DFT (PBEsol) run on orthorhombic SrPtO₃ in Imma, No. 74, +2% biaxial strain parallel to (100) finished: volume = 12.6 Å3/atom
r2SCAN+D3(BJ) run on tetragonal MoSbBi in I4/mmm, No. 139, at a pressure of 2 GPa (remark: doubtful) finished: near-Fermi-level density of states (DOS, window half-width ≈ 0.2 eV) = 0.521 states/eV per atom